Relaxed structures from a DFT study of these cases:
- interstitial N in Al4Ca (I4/mmm)
- interstitial N next to a vacancy of Ca in Al4Ca (I4/mmm)
- the rearranged defect that began as N on Al's site in Al4Ca (I4/mmm)
- interstitial N next to a vacancy of Al in Al4Ca (I4/mmm)

They can include metastable forms and reference structures, such as a clean host or a free molecule. Learned potentials proposed many of the starting structures, and made any amorphous part.

A periodic cell (Al143Ca36N), relaxed in r2SCAN:
180
Lattice="-12.993 0 11.2034 0 12.993 11.2034 0 12.993 -11.2034" pbc="T T T"
Al -2.179 13.119 -8.476
Al -0.068 15.19 -8.46
Al -0.018 10.85 -8.409
Al -4.314 13.015 -6.892
Al -0.022 13.032 -6.905
Ca -2.164 10.862 -5.61
Ca -2.179 15.213 -5.643
Al -0.036 8.704 -4.318
Al -4.323 13.019 -4.34
Al -0.008 13.036 -4.349
Al -4.35 10.849 -2.812
Al -0.004 10.866 -2.816
Al -6.487 13.001 -2.795
Al -2.163 12.955 -2.789
Al -4.316 15.174 -2.806
Al -0.022 15.185 -2.81
Al -2.164 17.315 -2.801
Al -0.016 19.521 -2.804
Al -2.164 8.433 -2.709
Al -2.153 5.728 -1.607
Al -2.18 10.708 -1.312
Al -6.513 10.821 -1.275
Al -2.167 15.129 -1.266
Al -6.448 15.162 -1.251
Al -2.172 19.489 -1.265
Ca -4.35 8.617 -0.028
Ca -0.009 8.614 -0.028
Ca -8.645 13.003 0.009
Ca -4.318 12.967 0.004
Ca -0.017 12.955 0.012
Ca -8.625 17.326 0.019
Ca -4.307 17.326 0.025
Ca -0.034 17.328 0.021
Ca -4.326 21.664 0.017
Ca -0.022 21.676 0.01
Al -2.189 6.43 1.061
Al -2.259 2.337 1.196
Al -2.193 10.778 1.242
Al -6.532 6.517 1.276
Al -6.509 10.833 1.272
Al -10.858 10.87 1.26
Al -2.173 15.15 1.286
Al -10.827 15.166 1.266
Al -6.47 15.182 1.304
Al -6.466 19.473 1.307
Al -2.173 19.512 1.291
Al -2.177 23.889 1.259
Al -4.294 6.492 2.741
Al -0.074 6.48 2.737
Al -2.169 8.563 2.72
Al -0.005 10.751 2.728
Al -4.357 2.212 2.814
Al -6.546 4.354 2.819
Al -2.19 4.412 2.839
Al -8.697 6.502 2.809
Al -10.834 8.693 2.792
Al -6.505 8.671 2.802
Al -8.683 10.832 2.795
Al -4.34 10.819 2.795
Al -2.178 12.949 2.774
Al -10.826 13.019 2.803
Al -6.485 12.999 2.805
Al -8.654 15.159 2.808
Al -0.019 15.212 2.836
Al -10.777 17.331 2.813
Al -2.168 17.327 2.821
Al -8.647 19.477 2.808
Al -6.474 21.664 2.796
Al -2.156 21.705 2.789
Al -4.335 23.833 2.796
Al -4.311 15.211 2.858
Al -6.376 17.323 2.887
Al -4.307 19.421 2.866
Al -0.026 19.447 2.852
Al -4.372 4.374 4.345
Al -4.316 8.637 4.299
Al -0.011 8.619 4.291
Al -12.983 8.678 4.325
Al -8.673 8.666 4.328
Al -8.653 12.994 4.331
Al -4.328 12.987 4.336
Al -12.968 17.334 4.313
Al -8.604 17.319 4.34
Al -8.633 21.643 4.324
Al -4.32 21.659 4.323
Al -8.707 4.345 4.351
Al -4.23 17.309 4.542
Al -0.068 17.322 4.494
Ca -2.101 15.018 5.493
Ca -2.157 19.604 5.541
Ca -6.511 2.195 5.595
Ca -10.886 6.487 5.64
Ca -6.529 6.503 5.606
Ca -2.169 6.487 5.587
Ca -10.835 10.85 5.602
Ca -6.483 10.827 5.604
Ca -2.152 10.813 5.554
Ca -10.809 15.182 5.589
Ca -6.453 15.163 5.612
Ca -10.796 19.488 5.594
Ca -6.44 19.487 5.622
Ca -6.478 23.825 5.596
Al -8.771 4.341 6.907
Al -4.364 4.362 6.89
Al -8.663 8.674 6.873
Al -4.328 8.66 6.851
Al -8.65 13.008 6.876
Al -4.251 13.009 6.91
Al -8.561 17.34 6.898
Al -12.968 17.355 6.869
Al -8.65 21.67 6.871
Al -4.289 21.678 6.886
Al -0.599 17.323 7.133
Al -3.627 17.296 7.209
Al -11.037 4.313 8.334
Al -6.308 17.312 8.316
Al -8.593 2.161 8.399
Al -6.543 4.332 8.406
Al -8.644 6.513 8.41
Al -4.336 6.524 8.414
Al -12.946 6.551 8.4
Al -10.83 8.635 8.393
Al -6.487 8.657 8.4
Al -2.166 8.668 8.395
Al -8.655 10.836 8.397
Al -4.338 10.822 8.385
Al -0.022 10.837 8.372
Al -10.834 12.998 8.4
Al -6.489 13.01 8.407
Al -2.03 13.02 8.386
Al -4.506 15.137 8.422
Al -8.738 15.172 8.403
Al -10.792 17.322 8.396
Al -8.694 19.515 8.406
Al -4.373 19.528 8.403
Al -6.492 21.648 8.399
Al -10.831 21.662 8.397
Al -8.68 23.835 8.402
N -1.179 14.368 9.356
Al -2.304 15.777 9.731
Al -10.732 2.203 9.907
Al -10.801 6.452 9.927
Al -10.828 10.803 9.906
Al -6.494 10.83 9.923
Al -2.196 10.848 9.913
Al -10.88 15.162 9.943
Al -6.618 15.198 9.942
Al -10.86 19.49 9.939
Al -6.533 19.455 9.916
Al -10.862 23.844 9.918
Al -6.485 6.491 9.952
Ca -0.112 13.165 11.097
Ca -8.646 8.651 11.197
Ca -8.693 12.988 11.199
Ca -4.384 13.056 11.218
Ca -8.714 17.345 11.21
Ca -8.694 21.666 11.21
Ca -12.88 4.369 11.343
Ca -4.484 17.327 11.283
Al -10.817 10.801 12.444
Al -10.819 6.508 12.487
Al -6.495 10.837 12.468
Al -10.863 15.193 12.492
Al -6.551 15.174 12.497
Al -10.871 19.497 12.496
Al -10.774 12.98 13.942
Al -10.81 8.658 14
Al -8.657 10.814 13.987
Al -6.488 13.003 13.997
Al -8.699 15.172 14.023
Al -10.914 17.343 14.064
Al -12.938 12.923 15.415
Al -8.643 12.984 15.516
Ca -10.789 10.783 16.734
Ca -10.845 15.141 16.754
Al -12.896 12.898 17.926
Al -12.992 8.674 18.051
Al -8.642 12.996 18.059
Al -12.835 15.049 19.472
Al -10.794 13.008 19.571

A periodic cell (Al143Ca36N), relaxed in r2SCAN:
180
Lattice="-12.993 0 11.2034 0 12.993 11.2034 0 12.993 -11.2034" pbc="T T T"
Al -0.116 15.112 -8.576
Al -2.14 13.073 -8.531
Al -0.043 17.293 -6.973
Al -4.295 13.034 -6.949
Al -0.005 12.996 -6.936
Ca -2.156 10.83 -5.656
Ca -2.141 15.157 -5.712
Al -4.289 13.037 -4.382
Al -0.005 13.016 -4.373
Al -0.002 17.319 -4.393
Al -0.009 6.482 -2.812
Al -2.165 8.68 -2.795
Al -4.318 10.879 -2.816
Al -0.009 10.86 -2.811
Al -6.449 12.976 -2.832
Al -2.153 12.979 -2.819
Al -4.348 15.175 -2.81
Al -0.005 15.168 -2.814
Al -2.154 17.265 -2.835
Al -0.012 19.472 -2.824
Al -2.174 6.522 -1.263
Al -6.487 10.826 -1.273
Al -2.165 10.832 -1.255
Al -6.563 15.131 -1.297
Al -2.18 15.125 -1.271
Al -2.168 19.395 -1.271
Ca -4.339 4.373 0.011
Ca -4.331 8.667 0.014
Ca -0.003 8.669 0.011
Ca -8.709 12.995 -0.02
Ca -4.337 12.998 0.008
Ca -0.006 13.004 0.018
Ca -4.351 17.291 0.01
Ca -4.35 21.593 0.016
Al -2.049 2.021 0.619
Al -10.855 15.143 1.194
Al -6.494 6.503 1.274
Al -2.168 6.486 1.291
Al -10.786 10.777 1.283
Al -6.477 10.848 1.283
Al -2.151 10.844 1.308
Al -6.51 15.141 1.267
Al -2.166 15.152 1.287
Al -6.507 19.474 1.261
Al -2.149 19.455 1.283
Al -2.158 23.763 1.303
Al -4.096 2.116 2.56
Al -2.143 4.158 2.584
Al -6.502 4.328 2.788
Al -8.654 6.493 2.807
Al -4.328 6.509 2.807
Al -10.818 8.622 2.815
Al -6.497 8.673 2.802
Al -2.169 8.663 2.817
Al -12.965 10.776 2.805
Al -8.636 10.822 2.815
Al -4.321 10.874 2.842
Al -10.817 12.994 2.763
Al -6.467 13.001 2.837
Al -8.699 15.158 2.771
Al -4.339 15.15 2.818
Al -0.007 15.165 2.842
Al -10.827 17.297 2.759
Al -6.518 17.313 2.786
Al -2.142 17.304 2.842
Al -8.654 19.499 2.811
Al -4.334 19.491 2.783
Al -6.505 21.647 2.796
Al -2.163 21.611 2.828
Al -4.33 23.806 2.802
Al -0.007 10.918 2.884
Al -2.156 13.014 2.857
Al -4.272 4.267 4.217
Al -8.665 4.333 4.327
Al -12.984 8.623 4.342
Al -8.655 8.658 4.34
Al -4.34 8.679 4.336
Al 0 8.694 4.34
Al -8.665 13.002 4.321
Al -8.679 17.319 4.317
Al -4.355 17.346 4.31
Al -4.341 21.643 4.331
Al -8.672 21.678 4.331
Al -4.31 13.024 4.414
Al -0.057 13.075 4.5
Al -0.024 17.289 4.458
Ca -10.84 15.163 5.546
Ca -6.478 2.173 5.559
Ca -10.833 6.481 5.625
Ca -6.48 6.49 5.592
Ca -2.162 6.507 5.558
Ca -10.83 10.831 5.59
Ca -2.162 10.841 5.649
Ca -6.481 10.857 5.64
Ca -6.502 15.18 5.62
Ca -10.834 19.498 5.582
Ca -6.523 19.523 5.577
Ca -6.482 23.848 5.586
Ca -2.238 15.217 5.718
Ca -2.149 19.477 5.652
Al -4.291 4.319 6.801
Al -4.37 17.415 6.847
Al -8.62 4.331 6.879
Al -12.985 8.669 6.89
Al -8.656 8.683 6.882
Al -4.336 8.681 6.883
Al -8.681 13.018 6.871
Al -8.666 17.335 6.868
Al -8.654 21.682 6.876
Al -4.328 21.699 6.874
Al -4.274 13.092 7.005
Al -0.062 13.308 7.12
Al -0.031 17.117 7.065
Al -8.792 2.178 8.449
Al -6.444 4.301 8.373
Al -10.777 4.366 8.399
Al -8.662 6.51 8.395
Al -4.323 6.47 8.378
Al -2.164 8.539 8.382
Al -6.495 8.635 8.41
Al -10.82 8.678 8.413
Al -4.304 10.84 8.435
Al -8.672 10.853 8.411
Al -0.024 10.888 8.398
Al -10.849 12.988 8.386
Al -6.524 12.976 8.402
Al -8.639 15.171 8.419
Al -4.26 15.329 8.437
Al -10.844 17.282 8.379
Al -6.506 17.304 8.394
Al -8.677 19.502 8.397
Al -4.346 19.548 8.412
Al -10.814 21.6 8.406
Al -6.49 21.646 8.408
Al -8.655 23.842 8.403
Al -2.271 17.335 8.476
Al -2.189 12.908 8.683
Al -0.833 15.161 9.144
Al -11.169 2.167 9.819
Al -10.822 6.521 9.932
Al -6.499 6.455 9.915
Al -10.844 10.843 9.948
Al -6.494 10.8 9.927
Al -10.822 15.134 9.938
Al -6.419 15.138 9.926
Al -10.842 19.428 9.932
Al -6.515 19.47 9.928
Al -10.825 23.749 9.927
Al -2.154 10.6 9.959
N -1.886 13.965 10.243
Ca -4.245 12.937 11.128
Ca -8.706 4.298 11.181
Ca -12.94 4.478 11.245
Ca -8.663 8.673 11.205
Ca -8.628 13 11.207
Ca -12.991 17.283 11.219
Ca -8.636 17.289 11.207
Ca -12.969 21.583 11.227
Ca -8.652 21.629 11.205
Ca -12.956 25.782 11.234
Al -10.802 6.523 12.487
Al -6.487 10.819 12.473
Al -10.85 10.869 12.51
Al -10.819 15.146 12.503
Al -6.43 15.145 12.48
Al -10.829 19.441 12.493
Al -12.985 6.531 14.004
Al -10.833 8.689 14.013
Al -8.66 10.841 14.002
Al -6.498 12.983 13.994
Al -8.624 15.16 13.996
Al -12.991 19.423 14.047
Al -10.903 13.015 14.086
Al -10.877 17.298 14.059
Al -8.672 12.999 15.533
Ca -10.771 15.18 16.824
Ca -10.858 10.881 16.858
Al -12.978 8.697 18.093
Al -8.627 13.028 18.086
Al -10.782 12.938 19.623

A periodic cell (Al143Ca36N), relaxed in r2SCAN:
180
Lattice="-12.993 0 11.2034 0 12.993 11.2034 0 12.993 -11.2034" pbc="T T T"
Al -0.005 10.823 -8.394
Al -2.165 13.076 -8.447
Al -0.083 15.158 -8.447
Al -0.007 8.654 -6.868
Al -4.322 13.002 -6.888
Al -0.009 13.002 -6.888
Al -0.009 17.315 -6.888
Ca -2.165 15.158 -5.655
Ca -2.165 10.842 -5.617
Al -0.014 8.682 -4.318
Al -4.315 13.009 -4.343
Al -0.016 13.009 -4.343
Al -0.016 17.307 -4.343
Al -2.165 8.555 -2.767
Al -4.338 10.856 -2.81
Al -6.468 12.986 -2.81
Al -2.165 12.977 -2.8
Al -4.347 15.158 -2.8
Al -2.165 17.34 -2.8
Al -2.165 6.303 -1.285
Al -6.502 10.821 -1.273
Al -2.165 10.776 -1.291
Al -6.548 15.158 -1.291
Al -2.165 15.158 -1.282
Al -2.165 19.541 -1.291
Ca -4.318 8.64 -0.003
Ca -0.013 8.64 -0.003
Ca -8.662 8.662 0.007
Ca -8.684 13.006 -0.003
Ca -4.33 12.994 -0.005
Ca -0.001 12.994 -0.005
Ca -4.33 17.323 -0.005
Ca -0.001 17.323 -0.005
Ca -0.013 21.677 -0.003
Ca -4.357 4.357 0.076
Ca -12.967 12.967 0.076
Al -2.165 2.165 1.016
Al -6.504 6.504 1.294
Al -2.165 6.475 1.277
Al -10.82 10.82 1.294
Al -6.495 10.829 1.272
Al -2.165 10.823 1.262
Al -10.849 15.158 1.277
Al -6.501 15.158 1.262
Al -2.165 15.158 1.273
Al -6.495 19.488 1.272
Al -2.165 19.494 1.262
Al -2.165 23.841 1.277
Al -4.248 2.165 2.756
Al -2.165 4.248 2.756
Al -6.501 4.326 2.809
Al -8.672 6.493 2.814
Al -4.326 6.501 2.809
Al -0.005 6.501 2.809
Al -10.83 8.652 2.814
Al -6.493 8.672 2.814
Al -2.165 8.654 2.795
Al -8.652 10.83 2.814
Al -4.327 10.832 2.797
Al -0.004 10.832 2.797
Al -10.823 12.998 2.809
Al -6.492 12.997 2.797
Al -2.165 12.989 2.803
Al -8.67 15.158 2.795
Al -4.335 15.158 2.803
Al -10.823 17.319 2.809
Al -6.492 17.32 2.797
Al -2.165 17.328 2.803
Al -8.652 19.486 2.814
Al -4.327 19.485 2.797
Al -0.004 19.485 2.797
Al -6.493 21.645 2.814
Al -2.165 21.663 2.795
Al -4.326 23.816 2.809
Al -8.67 4.324 4.335
Al -4.322 4.322 4.315
Al -8.662 8.662 4.339
Al -4.324 8.67 4.335
Al -0.007 8.67 4.335
Al -8.654 13 4.335
Al -4.333 12.991 4.339
Al -8.654 17.317 4.335
Al -4.333 17.326 4.339
Al -4.324 21.647 4.335
Al -8.662 21.655 4.339
Ca -6.482 2.165 5.587
Ca -10.831 6.493 5.609
Ca -6.49 6.49 5.602
Ca -2.165 6.482 5.587
Ca -10.834 10.834 5.602
Ca -6.493 10.831 5.609
Ca -2.165 10.841 5.623
Ca -10.842 15.158 5.587
Ca -6.482 15.158 5.623
Ca -10.834 19.483 5.602
Ca -6.493 19.486 5.609
Ca -2.165 19.475 5.623
Ca -6.49 23.827 5.602
Ca -2.165 15.158 5.7
Al -8.642 4.317 6.885
Al -4.315 4.315 6.861
Al -4.317 8.642 6.885
Al -0.014 8.642 6.885
Al -8.662 8.662 6.888
Al -8.682 13.007 6.885
Al -4.355 12.969 6.896
Al -8.682 17.31 6.885
Al -4.355 17.348 6.896
Al -8.662 21.655 6.888
Al -4.317 21.675 6.885
Al -8.769 2.165 8.436
Al -10.805 4.34 8.413
Al -6.468 4.338 8.394
Al -12.984 6.519 8.413
Al -8.674 6.488 8.409
Al -4.338 6.468 8.394
Al -10.836 8.65 8.409
Al -6.488 8.674 8.409
Al -2.165 8.769 8.436
Al -8.65 10.836 8.409
Al -4.34 10.805 8.413
Al -12.986 10.856 8.394
Al -10.856 12.986 8.394
Al -6.519 12.984 8.413
Al -2.165 13.222 8.403
Al -12.977 15.158 8.403
Al -8.555 15.158 8.436
Al -4.102 15.158 8.403
Al -0.229 15.158 8.403
Al -2.165 17.095 8.403
Al -10.856 17.331 8.394
Al -6.519 17.333 8.413
Al -12.986 19.461 8.394
Al -8.65 19.48 8.409
Al -4.34 19.512 8.413
Al -6.488 21.642 8.409
Al -10.836 21.667 8.409
Al -8.674 23.829 8.409
N -2.165 15.158 8.497
Al -11.021 2.165 9.918
Al -6.502 6.502 9.93
Al -10.821 10.821 9.93
Al -2.165 11.021 9.918
Al -10.776 15.158 9.912
Al -6.303 15.158 9.918
Al -10.821 19.495 9.93
Al -10.827 6.497 9.952
Al -6.497 10.827 9.952
Al -6.497 19.49 9.952
Al -10.827 23.82 9.952
Ca -8.684 4.318 11.2
Ca -8.662 8.662 11.21
Ca -4.318 8.684 11.2
Ca -8.64 13.006 11.2
Ca -8.64 17.311 11.2
Ca -12.967 4.357 11.279
Ca -4.357 12.967 11.279
Al -10.82 6.504 12.498
Al -10.829 10.829 12.475
Al -6.504 10.82 12.498
Al -10.823 15.158 12.465
Al -6.475 15.158 12.48
Al -10.829 19.488 12.475
Al -10.83 8.672 14.017
Al -8.672 10.83 14.017
Al -10.832 12.997 14.001
Al -6.501 12.998 14.013
Al -12.989 15.158 14.007
Al -8.654 15.158 13.999
Al -10.832 17.32 14.001
Al -12.991 12.991 15.542
Al -8.67 13 15.539
Al -12.991 17.326 15.542
Ca -10.831 10.831 16.812
Ca -10.841 15.158 16.827
Al -12.969 12.969 18.099
Al -8.642 13.007 18.089
Al -12.969 17.348 18.099
Al -12.984 10.805 19.617
Al -10.805 12.984 19.617

A periodic cell (Al143Ca36N), relaxed in r2SCAN:
180
Lattice="-12.993 0 11.2034 0 12.993 11.2034 0 12.993 -11.2034" pbc="T T T"
Al -2.165 13.108 -8.475
Al -0.106 15.169 -8.474
Al -0.007 10.83 -8.402
Al -0.019 8.655 -6.871
Al -4.314 13.015 -6.898
Al -0.017 13.015 -6.898
Al -0.012 17.309 -6.89
Ca -2.165 10.843 -5.616
Ca -2.165 15.166 -5.646
Al -0.025 8.664 -4.319
Al -4.327 13.005 -4.345
Al -0.004 13.005 -4.345
Al -2.165 8.582 -2.753
Al -4.325 10.84 -2.813
Al -0.006 10.84 -2.813
Al -6.494 12.981 -2.81
Al -2.165 12.984 -2.799
Al -4.323 15.163 -2.806
Al -0.008 15.163 -2.806
Al -2.165 17.334 -2.804
Al -0.007 19.486 -2.808
Al -2.165 6.25 -1.352
Al -6.486 10.811 -1.274
Al -2.165 10.791 -1.28
Al -6.49 15.151 -1.283
Al -2.165 15.16 -1.273
Al -2.165 19.521 -1.281
Ca -4.317 8.631 0.005
Ca -0.014 8.631 0.005
Ca -8.667 8.669 0.002
Ca -12.962 12.999 0.033
Ca -8.653 12.985 0.007
Ca -4.324 12.988 -0.004
Ca -0.007 12.988 -0.004
Ca -8.636 17.324 0.012
Ca -4.323 17.329 0.012
Ca -0.008 17.329 0.012
Ca -0.017 21.686 -0.014
Al -2.165 2.194 0.936
Al -2.165 6.457 1.226
Al -6.507 6.501 1.295
Al -10.826 10.827 1.278
Al -6.486 10.825 1.276
Al -2.165 10.812 1.272
Al -6.5 15.149 1.261
Al -10.828 15.16 1.314
Al -2.165 15.162 1.277
Al -6.49 19.506 1.261
Al -2.165 19.506 1.268
Al -2.165 23.865 1.261
Al -4.225 2.176 2.729
Al -2.165 4.249 2.738
Al -6.51 4.336 2.823
Al -8.68 6.494 2.811
Al -4.313 6.485 2.792
Al -0.018 6.485 2.792
Al -2.165 8.625 2.782
Al -10.843 8.663 2.807
Al -6.5 8.667 2.817
Al -8.657 10.825 2.805
Al -4.325 10.832 2.811
Al -0.006 10.832 2.811
Al -10.818 12.988 2.817
Al -6.476 12.995 2.804
Al -2.165 12.981 2.797
Al -8.648 15.16 2.817
Al -4.342 15.151 2.793
Al -10.814 17.329 2.823
Al -6.496 17.327 2.775
Al -2.165 17.339 2.808
Al -8.644 19.487 2.811
Al -4.332 19.489 2.795
Al 0.001 19.489 2.795
Al -6.481 21.656 2.807
Al -2.165 21.685 2.782
Al -4.324 23.823 2.801
Al -8.688 4.332 4.346
Al -4.319 4.316 4.314
Al -8.677 8.66 4.335
Al -4.323 8.655 4.328
Al -0.008 8.655 4.328
Al -8.642 12.991 4.335
Al -8.636 17.325 4.346
Al -4.375 17.321 4.326
Al -4.312 21.648 4.333
Al -8.647 21.653 4.335
Al -4.322 12.997 4.352
Al -0.009 12.997 4.352
Ca -2.165 15.191 5.528
Ca -6.505 2.172 5.583
Ca -10.886 6.476 5.628
Ca -6.504 6.489 5.6
Ca -2.165 6.48 5.586
Ca -10.839 10.835 5.603
Ca -6.485 10.83 5.612
Ca -2.165 10.834 5.636
Ca -10.819 15.165 5.583
Ca -6.442 15.173 5.65
Ca -10.82 19.482 5.6
Ca -6.438 19.469 5.628
Ca -6.485 23.828 5.603
Ca -2.165 19.411 5.662
Al -8.735 4.335 6.896
Al -4.341 4.33 6.866
Al -8.676 8.665 6.878
Al -4.322 8.663 6.878
Al -0.009 8.663 6.878
Al -8.65 12.993 6.878
Al -4.257 13.036 6.919
Al -0.074 13.036 6.919
N -2.165 17.207 6.945
Al -12.983 17.323 6.866
Al -8.589 17.328 6.896
Al -4.047 17.295 6.923
Al -0.284 17.295 6.923
Al -8.648 21.658 6.878
Al -4.306 21.657 6.884
Al -8.659 2.164 8.408
Al -10.931 4.314 8.393
Al -6.515 4.333 8.394
Al -12.922 6.515 8.434
Al -8.649 6.503 8.411
Al -4.324 6.493 8.395
Al -10.841 8.641 8.41
Al -6.5 8.673 8.399
Al -2.165 8.728 8.429
Al -8.666 10.83 8.404
Al -4.334 10.841 8.395
Al -10.83 12.981 8.394
Al -6.48 13.011 8.402
Al -8.665 15.157 8.408
Al -10.809 17.326 8.394
Al -6.393 17.307 8.393
Al -8.675 19.496 8.411
Al -4.402 19.508 8.434
Al -6.483 21.634 8.41
Al -10.824 21.666 8.399
Al -8.658 23.823 8.404
Al -4.376 15.141 8.53
Al -2.165 13.355 8.595
Al -2.165 16.666 8.815
Al -6.482 6.505 9.924
Al -10.838 10.811 9.929
Al -6.499 10.842 9.93
Al -2.165 10.984 9.899
Al -10.834 15.151 9.921
Al -10.842 19.498 9.924
Al -10.825 23.835 9.93
Al -10.788 2.17 9.973
Al -10.788 6.473 9.953
Al -6.536 15.163 9.973
Al -6.536 19.466 9.953
Ca -12.947 4.323 11.198
Ca -8.657 8.669 11.205
Ca -4.314 8.693 11.189
Ca -8.671 12.985 11.211
Ca -4.362 12.999 11.236
Ca -8.688 17.324 11.215
Ca -4.377 17.316 11.198
Al -10.817 6.501 12.498
Al -10.838 10.825 12.479
Al -6.498 10.827 12.481
Al -10.824 15.149 12.464
Al -6.496 15.16 12.518
Al -10.834 19.506 12.465
Al -10.824 8.667 14.021
Al -8.667 10.825 14.008
Al -10.848 12.995 14.008
Al -6.506 12.988 14.02
Al -12.982 15.151 13.996
Al -8.676 15.16 14.02
Al -10.828 17.327 13.979
Al -8.682 12.991 15.539
Al -12.949 17.321 15.53
Ca -10.839 10.83 16.815
Ca -10.882 15.173 16.853
Al -8.674 12.993 18.082
Al -12.99 10.841 19.598
Al -10.844 13.011 19.605
Al -12.948 15.141 19.734

A periodic cell (Al143Ca36N), relaxed in r2SCAN:
180
Lattice="-12.993 0 11.2034 0 12.993 11.2034 0 12.993 -11.2034" pbc="T T T"
Al -2.155 13.114 -8.492
Al -0.087 15.165 -8.471
Al -4.301 13.023 -6.909
Al -0.015 13.009 -6.903
Al -0.009 17.315 -6.899
Ca -2.157 15.167 -5.666
Ca -2.166 10.852 -5.64
Al -4.307 13.017 -4.351
Al 0.001 17.325 -4.351
Al 0.001 8.742 -4.337
Al -2.154 8.622 -2.789
Al -4.346 10.85 -2.815
Al -0.013 10.88 -2.797
Al -6.473 12.978 -2.815
Al -2.154 12.977 -2.805
Al -4.347 15.17 -2.805
Al -0.014 15.172 -2.805
Al -2.152 17.31 -2.805
Al -0.015 19.467 -2.798
Al -2.171 6.381 -1.289
Al -6.502 10.822 -1.269
Al -2.186 10.795 -1.278
Al -6.529 15.138 -1.278
Al -2.181 15.143 -1.265
Al -2.179 19.47 -1.26
Ca -4.333 8.64 -0.009
Ca -0.018 8.655 0.015
Ca -8.684 12.991 -0.009
Ca -4.334 12.99 0.002
Ca -0.011 12.984 0.018
Ca -8.669 17.306 0.015
Ca -4.34 17.313 0.018
Ca -0.005 17.319 0.014
Ca -4.338 21.646 0.007
Ca -0.007 21.644 0.02
Ca -0.011 25.941 0.039
Al -2.131 2.2 0.934
Al -6.504 6.506 1.276
Al -2.17 6.48 1.274
Al -10.818 10.82 1.276
Al -6.489 10.835 1.279
Al -2.18 10.824 1.273
Al -6.5 15.144 1.273
Al -10.844 15.154 1.274
Al -2.159 15.164 1.288
Al -6.502 19.485 1.276
Al -2.165 19.478 1.293
Al -2.174 23.833 1.306
Al -4.21 2.176 2.712
Al -2.159 4.244 2.733
Al -6.498 4.338 2.801
Al -8.663 6.504 2.807
Al -4.331 6.498 2.799
Al -0.002 6.495 2.793
Al -10.82 8.661 2.807
Al -6.496 8.669 2.804
Al -2.171 8.652 2.795
Al -12.986 10.826 2.801
Al -8.654 10.828 2.804
Al -4.33 10.849 2.82
Al -0.01 10.824 2.793
Al -10.826 12.993 2.799
Al -6.475 12.994 2.82
Al -2.167 12.993 2.812
Al -8.672 15.153 2.795
Al -4.331 15.157 2.812
Al -0.006 15.178 2.844
Al -10.829 17.322 2.793
Al -6.5 17.314 2.793
Al -2.146 17.318 2.844
Al -8.66 19.489 2.812
Al -4.338 19.485 2.809
Al -6.496 21.657 2.798
Al -2.169 21.656 2.811
Al -4.343 23.824 2.807
Al -8.664 4.336 4.325
Al -4.315 4.316 4.301
Al -12.988 8.66 4.325
Al -8.658 8.666 4.336
Al -4.331 8.667 4.33
Al -0.007 8.659 4.325
Al -8.657 12.993 4.33
Al -0.004 12.983 4.339
Al -8.665 17.317 4.325
Al -4.341 17.32 4.339
Al -8.656 21.661 4.332
Al -4.339 21.657 4.332
Al -4.309 13.015 4.37
Ca -6.472 2.165 5.564
Ca -10.823 6.501 5.624
Ca -6.479 6.501 5.593
Ca -2.167 6.484 5.565
Ca -10.823 10.845 5.593
Ca -6.482 10.842 5.61
Ca -2.167 10.817 5.616
Ca -10.84 15.157 5.565
Ca -6.507 15.157 5.616
Ca -10.828 19.489 5.592
Ca -6.522 19.503 5.578
Ca -2.188 19.54 5.602
Ca -6.479 23.838 5.599
Ca -2.097 15.227 5.818
Al -8.581 4.332 6.867
Al -4.301 4.335 6.853
Al -8.651 8.672 6.879
Al -4.322 8.667 6.878
Al -12.989 13.023 6.853
Al -8.657 13.002 6.878
Al -4.278 13.046 6.935
Al -8.693 17.328 6.873
Al -4.42 17.334 6.877
Al -8.65 21.667 6.88
Al -4.326 21.669 6.881
N -1.114 16.21 7.784
Al -8.702 2.177 8.414
Al -10.696 4.334 8.422
Al -6.444 4.318 8.406
Al -8.662 6.498 8.4
Al -4.339 6.49 8.399
Al -12.99 6.628 8.422
Al -2.158 8.64 8.408
Al -10.826 8.662 8.4
Al -6.49 8.655 8.407
Al -8.669 10.834 8.407
Al -4.326 10.83 8.407
Al -0.031 10.77 8.419
Al -10.834 12.985 8.399
Al -6.494 12.998 8.407
Al -8.684 15.166 8.408
Al -10.85 17.309 8.406
Al -6.554 17.293 8.419
Al -8.668 19.494 8.405
Al -4.338 19.487 8.387
Al -10.822 21.649 8.405
Al -6.491 21.647 8.412
Al -8.67 23.826 8.412
Al -2.135 12.948 8.499
Al -4.376 15.189 8.499
Al -0.221 14.858 8.633
Al -2.466 17.103 8.633
Al -10.943 2.16 9.915
Al -10.82 6.504 9.942
Al -6.508 6.483 9.933
Al -10.841 10.816 9.933
Al -6.5 10.824 9.926
Al -10.847 15.145 9.943
Al -10.837 19.48 9.934
Al -6.502 19.476 9.931
Al -10.841 23.815 9.931
Al -2.186 10.791 9.965
Al -6.533 15.138 9.965
Ca -12.958 4.366 11.228
Ca -8.657 8.667 11.199
Ca -8.671 12.986 11.211
Ca -4.332 12.992 11.199
Ca -8.673 17.317 11.223
Ca -4.376 17.312 11.243
Ca -8.665 21.652 11.205
Al -10.814 6.51 12.486
Al -10.832 10.822 12.48
Al -6.497 10.827 12.473
Al -6.484 15.15 12.509
Al -10.839 15.159 12.496
Al -10.831 19.486 12.484
Al -10.828 8.664 14.015
Al -8.66 10.827 14.002
Al -10.832 12.986 14.012
Al -6.493 12.981 14.01
Al -8.661 15.155 14.014
Al -10.851 17.329 14.027
Al -12.988 19.466 14.027
Al -8.66 12.985 15.535
Al -12.981 17.336 15.618
Ca -10.813 10.801 16.782
Ca -10.777 15.136 16.805
Al -12.989 8.631 18.076
Al -12.983 12.904 18.08
Al -8.648 12.998 18.084
Al -12.927 17.39 18.219
Al -10.83 12.986 19.591
